Within r²SCAN, a Zn atom (neighbours O at 1.96, 1.97, 2.06 and 2.31 Å; H at 1.73 Å; nearest metal Zn at 2.67 Å; 1.73 Å from the defect) at interstitial H (charge 0; as H on metal; nearest metals Zn at 1.7 Å, Zn at 1.7 Å, Zn at 2.6 Å, Zn at 2.8 Å and Zn at 2.9 Å) in amorphous In-Zn oxide (In:Zn = 1:5) (remark: a learned potential made the glass; this form is never the stable one in HSE06) is found to have a s contribution to the local spin moment in the PAW sphere of -0.006 electrons, a l = 1 projected spin population in the atom's PAW augmentation sphere of 0.010 electrons and an atomic d spin population ρd within the PAW radius of 0.047 electrons.
An H atom (neighbours In at 1.86 Å (which has 4 O), In at 2.01 Å (5 O); nearest O at 2.75 and 2.77 Å) at an O vacancy holding two H (charge +1; as two H on metals; the missing O was bonded to 2 In, 1 Ga and 1 Zn; nearest metals In at 2.1 Å, In at 2.1 Å, Ga at 2.3 Å, Zn at 2.8 Å and Ga at 3.3 Å) in a-InGaZnO (In:Ga:Zn = 3:1:2) was studied in HSE06 on r²SCAN geometries (remark: a learned potential made the glass; this form is never the stable one in HSE06), where its s contribution to the local spin moment in the PAW sphere equals 0.001 electrons.
Within LAK on r²SCAN geometries, an In atom (neighbours O at 2.11, 2.13, 2.16 and 2.18 Å; H at 1.96 Å; nearest metal Ga at 3.40 Å; 1.96 Å from the defect) at an O vacancy holding one H (charge 0; as H on metal; the missing O was bonded to 3 In; nearest metals In at 2.0 Å, In at 2.1 Å, In at 2.1 Å, Ga at 3.5 Å and In at 3.8 Å) in amorphous In-Ga-Zn oxide (In:Ga:Zn = 3:1:1) (remark: a learned potential made the glass; it may ionize in a larger cell; this form is never the stable one in HSE06) is found to have a s contribution to the local spin moment in the PAW sphere of 0.002 electrons, a l = 1 projected spin population in the atom's PAW augmentation sphere of 0.005 electrons and an atomic d spin population ρd within the PAW radius of 0.007 electrons.
A Zn atom (neighbours O at 1.93, 2.07, 2.10 and 2.20 Å; nearest metal Ga at 2.86 Å; 1.91 Å from the defect) at an O vacancy (charge +1; the missing O was bonded to 2 Ga and 1 Zn; nearest metals Ga at 1.7 Å, Zn at 1.9 Å, Zn at 2.5 Å, Ga at 3.2 Å and Zn at 3.6 Å) in amorphous Ga-Zn oxide (Ga:Zn = 1:2) was studied in LAK on r²SCAN geometries (remark: a learned potential made the glass; this form is never the stable one in HSE06), where its s contribution to the local spin moment in the PAW sphere equals 0.020 electrons, its l = 1 projected spin population in the atom's PAW augmentation sphere equals 0.030 electrons and its atomic d spin population ρd within the PAW radius equals 0.017 electrons.
An In atom (neighbours O at 2.09, 2.12, 2.16, 2.19 and 2.29 Å; nearest metal Ga at 3.05 Å; 5.21 Å from the defect) at an O vacancy holding one H (charge 0; as H on metal; the missing O was bonded to 3 Ga; nearest metals Ga at 1.8 Å, Ga at 2.0 Å, Ga at 2.7 Å, Ga at 3.1 Å and Ga at 3.4 Å) in In-Ga-O in the amorphous phase (In:Ga at. ratio 1:5) was studied in LAK on r²SCAN geometries (remark: a learned potential made the glass; this form is never the stable one in HSE06), where its s contribution to the local spin moment in the PAW sphere equals 0.002 electrons, its l = 1 projected spin population in the atom's PAW augmentation sphere equals -0.001 electrons and its atomic d spin population ρd within the PAW radius equals 0.000 electrons.
A Zn atom (neighbours O at 1.95, 1.97, 1.99 and 2.10 Å; nearest metal Zn at 3.11 Å; 4.13 Å from the defect) at interstitial H (charge 0; as H on metal; nearest metals Zn at 1.8 Å, Ga at 2.4 Å, Ga at 2.6 Å, Ga at 3.1 Å and Ga at 3.3 Å) in a-InGaZnO (In:Ga:Zn = 1:3:2) was studied in LAK on r²SCAN geometries (remark: a learned potential made the glass; this form is never the stable one in HSE06), where its s contribution to the local spin moment in the PAW sphere equals 0.000 electrons, its l = 1 projected spin population in the atom's PAW augmentation sphere equals 0.001 electrons and its atomic d spin population ρd within the PAW radius equals 0.006 electrons.
Within HSE06 on r²SCAN geometries, an O atom (neighbours Ga at 1.87 Å (which has 3 O), Zn at 2.08 Å (5 O), In at 2.12 Å (6 O), In at 2.28 Å (6 O); 3.2 Å from the defect) at an O vacancy (charge +1; the missing O was bonded to 1 In, 1 Ga and 1 Zn; nearest metals Ga at 1.9 Å, Zn at 2.4 Å, In at 2.5 Å, Zn at 2.9 Å and In at 3.5 Å) in a-InGaZnO (In:Ga:Zn = 4:2:3) (remark: a learned potential made the glass; it may ionize in a larger cell; this form is never the stable one in HSE06) is found to have a s contribution to the local spin moment in the PAW sphere of 0.006 electrons and a l = 1 projected spin population in the atom's PAW augmentation sphere of 0.038 electrons.
An H atom (neighbours Zn at 1.71 Å (which has 3 O), In at 1.98 Å (5 O); nearest O at 2.46 and 2.57 Å) at interstitial H (charge 0; as H on metal; nearest metals Zn at 1.7 Å, In at 2.0 Å, Zn at 2.7 Å, In at 2.8 Å and Zn at 3.2 Å) in a-InGaZnO (In:Ga:Zn = 1:1:4) was studied in r²SCAN (remark: a learned potential made the glass; the structure isn't a minimum in HSE06; this form is never the stable one in HSE06), where its s contribution to the local spin moment in the PAW sphere equals 0.104 electrons.
An O atom (neighbours Ga at 1.84 Å (which has 3 O), Zn at 1.91 Å (4 O), Zn at 1.92 Å (4 O); 3.19 Å from the defect) at an O vacancy (charge +1; the missing O was bonded to 1 In and 2 Ga; nearest metals Ga at 1.7 Å, In at 2.7 Å, Ga at 2.9 Å, Ga at 3.0 Å and Zn at 3.1 Å) in a-InGaZnO (In:Ga:Zn = 1:2:1) was studied in HSE06 on r²SCAN geometries (remark: a learned potential made the glass; this form is never the stable one in HSE06), where its s contribution to the local spin moment in the PAW sphere equals 0.005 electrons and its l = 1 projected spin population in the atom's PAW augmentation sphere equals 0.048 electrons.
A Zn atom (neighbours O at 1.88, 1.90 and 1.92 Å; nearest metal Zn at 3.00 Å; 2.13 Å from the defect) at an O vacancy (charge +1; the missing O was bonded to 1 In, 1 Ga and 1 Zn; nearest metals Ga at 1.8 Å, Zn at 2.1 Å, In at 2.4 Å, Zn at 3.3 Å and Zn at 3.8 Å) in a-InGaZnO (In:Ga:Zn = 5:1:6) was studied in r²SCAN (remark: a learned potential made the glass; it may ionize in a larger cell; this form is never the stable one in HSE06), where its s contribution to the local spin moment in the PAW sphere equals 0.004 electrons, its l = 1 projected spin population in the atom's PAW augmentation sphere equals 0.010 electrons and its atomic d spin population ρd within the PAW radius equals 0.009 electrons.
An O atom (neighbours Ga at 1.86 Å (which has 3 O), Zn at 2.12 Å (5 O), In at 2.20 Å (5 O), In at 2.20 Å (6 O); 2.69 Å from the defect) at an O vacancy (charge +1; the missing O was bonded to 2 Ga and 1 Zn; nearest metals Ga at 1.6 Å, Ga at 1.9 Å, Zn at 2.1 Å, Zn at 3.0 Å and In at 3.2 Å) in amorphous In-Ga-Zn oxide (In:Ga:Zn = 2:1:2) was studied in r²SCAN (remark: a learned potential made the glass; this form is never the stable one in HSE06), where its s contribution to the local spin moment in the PAW sphere equals 0.005 electrons and its l = 1 projected spin population in the atom's PAW augmentation sphere equals 0.043 electrons.
A Zn atom (neighbours O at 1.86, 1.91 and 2.00 Å; nearest metal Ga at 2.82 Å; 1.96 Å from the defect) at an O vacancy (charge +1; the missing O was bonded to 2 In, 1 Ga and 1 Zn; nearest metals Ga at 1.5 Å, Zn at 2.0 Å, In at 2.1 Å, In at 2.6 Å and Zn at 3.3 Å) in amorphous InGaZnO₄ quenched at 3 K/ps was studied in LAK on r²SCAN geometries (remark: a learned potential made the glass; this form is never the stable one in HSE06), where its s contribution to the local spin moment in the PAW sphere equals 0.021 electrons, its l = 1 projected spin population in the atom's PAW augmentation sphere equals 0.042 electrons and its atomic d spin population ρd within the PAW radius equals 0.013 electrons.
Within r²SCAN, a Ga atom (neighbours O at 1.83, 1.87, 1.87 and 1.88 Å; nearest metal Ga at 2.97 Å; 4.08 Å from the defect) at an O vacancy holding one H (charge 0; as H on metal; the missing O was bonded to 3 Ga; nearest metals Ga at 2.2 Å, Ga at 2.4 Å, Ga at 2.6 Å, Ga at 3.1 Å and Ga at 3.3 Å) in amorphous Ga₂O₃ (a-Ga₂O₃) (remark: a learned potential made the glass; this form is never the stable one in HSE06) is found to have a s contribution to the local spin moment in the PAW sphere of 0.002 electrons, a l = 1 projected spin population in the atom's PAW augmentation sphere of 0.003 electrons and an atomic d spin population ρd within the PAW radius of 0.001 electrons.
Within r²SCAN, an O atom (neighbours Ga at 1.85 Å (which has 3 O), Ga at 1.85 Å (4 O), Ga at 1.92 Å (5 O); 2.95 Å from the defect) at an O vacancy (charge +1; the missing O was bonded to 1 In and 2 Ga; nearest metals Ga at 1.7 Å, Ga at 2.2 Å, In at 2.5 Å, Ga at 3.1 Å and Ga at 3.4 Å) in a-InGaZnO (In:Ga:Zn = 1:4:1) (remark: a learned potential made the glass; this form is never the stable one in HSE06) is found to have a s contribution to the local spin moment in the PAW sphere of 0.008 electrons and a l = 1 projected spin population in the atom's PAW augmentation sphere of 0.056 electrons.
A Ga atom (neighbours O at 1.82, 1.85 and 1.87 Å; nearest metal In at 3.01 Å; 1.54 Å from the defect) with the most spin in its sphere at an O vacancy (charge +1; the missing O was bonded to 3 In and 1 Ga; nearest metals Ga at 1.5 Å, In at 1.9 Å, In at 2.3 Å, In at 2.9 Å and Ga at 3.7 Å) in a-InGaZnO (In:Ga:Zn = 3:2:1) was studied in HSE06 on r²SCAN geometries (remark: a learned potential made the glass; this form is never the stable one in HSE06), where its s contribution to the local spin moment in the PAW sphere equals 0.050 electrons, its l = 1 projected spin population in the atom's PAW augmentation sphere equals 0.079 electrons and its atomic d spin population ρd within the PAW radius equals 0.015 electrons.
Within HSE06 on r²SCAN geometries, an In atom (neighbours O at 2.11, 2.15, 2.16, 2.16 and 2.26 Å; nearest metal Zn at 3.06 Å; 4.22 Å from the defect) at interstitial H (charge 0; as H on metal; nearest metals Zn at 1.8 Å, Zn at 1.8 Å, Zn at 2.4 Å, Zn at 3.0 Å and Zn at 3.1 Å) in In-Zn-O in the amorphous phase (In:Zn at. ratio 1:3) (remark: a learned potential made the glass; the structure isn't a minimum in HSE06; this form is never the stable one in HSE06) is found to have a s contribution to the local spin moment in the PAW sphere of -0.002 electrons, a l = 1 projected spin population in the atom's PAW augmentation sphere of 0.000 electrons and an atomic d spin population ρd within the PAW radius of 0.001 electrons.
An In atom (neighbours O at 2.04, 2.07, 2.10, 2.23 and 2.30 Å; nearest metal Ga at 3.26 Å; 2.69 Å from the defect) at interstitial H (charge 0; as H on metal; nearest metals In at 2.2 Å, In at 2.6 Å, Ga at 2.6 Å, In at 2.7 Å and In at 3.0 Å) in a-InGaZnO (In:Ga:Zn = 4:1:1) was studied in r²SCAN (remark: a learned potential made the glass; the structure isn't a minimum in HSE06; this form is never the stable one in HSE06), where its s contribution to the local spin moment in the PAW sphere equals -0.002 electrons, its l = 1 projected spin population in the atom's PAW augmentation sphere equals -0.003 electrons and its atomic d spin population ρd within the PAW radius equals -0.001 electrons.
An In atom (neighbours O at 2.02, 2.13, 2.16, 2.18 and 2.20 Å; H at 2.09 Å; nearest metal Zn at 2.88 Å; 2.09 Å from the defect) at an O vacancy holding two H (charge +1; as two H on metals; the missing O was bonded to 1 In, 1 Ga and 1 Zn; nearest metals Zn at 1.7 Å, Ga at 2.0 Å, In at 2.3 Å, Ga at 2.8 Å and Zn at 3.6 Å) in a-InGaZnO (In:Ga:Zn = 2:1:1) was studied in HSE06 on r²SCAN geometries (remark: a learned potential made the glass; the structure isn't a minimum in HSE06; this form is never the stable one in HSE06), where its s contribution to the local spin moment in the PAW sphere equals -0.003 electrons, its l = 1 projected spin population in the atom's PAW augmentation sphere equals 0.001 electrons and its atomic d spin population ρd within the PAW radius equals 0.008 electrons.
Within r²SCAN, an O atom (neighbours Zn at 1.93 Å (which has 4 O), Zn at 1.96 Å (4 O), In at 2.06 Å (5 O), Zn at 2.23 Å (4 O); 2.31 Å from the defect) at interstitial H (charge 0; as H on metal; nearest metals Zn at 1.7 Å, Zn at 1.9 Å, Zn at 2.5 Å, Zn at 3.1 Å and Zn at 3.1 Å) in In-Zn-O in the amorphous phase (In:Zn at. ratio 1:1) (remark: a learned potential made the glass; the structure isn't a minimum in HSE06; this form is never the stable one in HSE06) is found to have a s contribution to the local spin moment in the PAW sphere of 0.006 electrons and a l = 1 projected spin population in the atom's PAW augmentation sphere of 0.076 electrons.
Within r²SCAN, an In atom (neighbours O at 2.12, 2.12, 2.13, 2.18, 2.39 and 2.50 Å; nearest metal Zn at 3.01 Å; 5.82 Å from the defect) at an O vacancy holding one H (charge 0; as H on metal; the missing O was bonded to 2 In, 1 Ga and 1 Zn; nearest metals Ga at 2.0 Å, In at 2.1 Å, In at 2.2 Å, Zn at 2.4 Å and In at 3.4 Å) in amorphous In-Ga-Zn oxide (In:Ga:Zn = 5:1:3) (remark: a learned potential made the glass; this form is never the stable one in HSE06) is found to have a s contribution to the local spin moment in the PAW sphere of 0.001 electrons, a l = 1 projected spin population in the atom's PAW augmentation sphere of 0.001 electrons and an atomic d spin population ρd within the PAW radius of 0.000 electrons.
Within LAK on r²SCAN geometries, a Zn atom (neighbours O at 1.97, 1.97, 1.99 and 2.08 Å; nearest metal Zn at 3.09 Å; 4.59 Å from the defect) at an O vacancy (charge +1; the missing O was bonded to 2 Ga and 2 Zn; nearest metals Ga at 1.9 Å, Zn at 2.4 Å, Zn at 2.4 Å, Ga at 2.7 Å and Ga at 3.5 Å) in a-InGaZnO (In:Ga:Zn = 1:3:6) (remark: a learned potential made the glass; this form is never the stable one in HSE06) is found to have a s contribution to the local spin moment in the PAW sphere of 0.001 electrons, a l = 1 projected spin population in the atom's PAW augmentation sphere of 0.001 electrons and an atomic d spin population ρd within the PAW radius of 0.002 electrons.
Within LAK on r²SCAN geometries, a Zn atom (neighbours O at 1.87, 1.91 and 1.97 Å; nearest metal Ga at 3.05 Å; 2.57 Å from the defect) at an O vacancy (charge +1; the missing O was bonded to 2 Ga and 1 Zn; nearest metals Ga at 1.9 Å, Zn at 2.6 Å, Ga at 2.9 Å, Zn at 3.1 Å and Zn at 3.2 Å) in a-InGaZnO (In:Ga:Zn = 1:1:2) (remark: a learned potential made the glass; this form is never the stable one in HSE06) is found to have a s contribution to the local spin moment in the PAW sphere of 0.002 electrons, a l = 1 projected spin population in the atom's PAW augmentation sphere of 0.007 electrons and an atomic d spin population ρd within the PAW radius of 0.010 electrons.
Within LAK on r²SCAN geometries, an O atom (neighbours Zn at 1.86 Å (which has 4 O), Zn at 1.95 Å (4 O), In at 2.19 Å (6 O); 2.4 Å from the defect) at interstitial H (charge 0; as H on metal; nearest metals Zn at 1.7 Å, In at 2.1 Å, Zn at 3.0 Å, Zn at 3.3 Å and In at 3.4 Å) in In-Zn-O in the amorphous phase (In:Zn at. ratio 2:1) (remark: a learned potential made the glass; the structure isn't a minimum in HSE06; this form is never the stable one in HSE06) is found to have a s contribution to the local spin moment in the PAW sphere of 0.006 electrons and a l = 1 projected spin population in the atom's PAW augmentation sphere of 0.163 electrons.
A Ga atom (neighbours O at 1.80, 1.83, 1.91 and 1.96 Å; nearest metal Zn at 2.83 Å; 3.11 Å from the defect) at an O vacancy (charge +1; the missing O was bonded to 1 Ga and 3 Zn; nearest metals Zn at 1.6 Å, Zn at 1.7 Å, Zn at 2.4 Å, Ga at 3.1 Å and Ga at 3.3 Å) in amorphous Ga-Zn oxide (Ga:Zn = 1:1) was studied in r²SCAN (remark: a learned potential made the glass; this form is never the stable one in HSE06), where its s contribution to the local spin moment in the PAW sphere equals 0.002 electrons, its l = 1 projected spin population in the atom's PAW augmentation sphere equals 0.000 electrons and its atomic d spin population ρd within the PAW radius equals 0.000 electrons.